DFT results

formula  symmetry  case  method  remark  ²⁹Si HFC A_xx (principal value of smallest magnitude) [MHz]  ²⁹Si A-tensor principal component of second-largest magnitude [MHz]  silicon-29 hyperfine interaction along the principal axis of strongest coupling [MHz]
diamond cubic silicon  Fd-3m  Au substitutional paired with a B substitutional, charge +1, spin 1/2, about C3v symmetry, nucleus: Si with 4 Si at 2.35 to 2.39 Å, 3.61 Å from the atom with the most spin, mean of 3 alike  HSE  sensitive to the k-mesh; the isotropic part lacks core polarization  -23.8  -24.4  -43.9